DFT results

At the WC level, a nanosheet of ZrSiTe (uniaxial Δa/a0 = +3%, with a the shortest lattice vector) shows a calculated band-gap energy of 0.0 eV.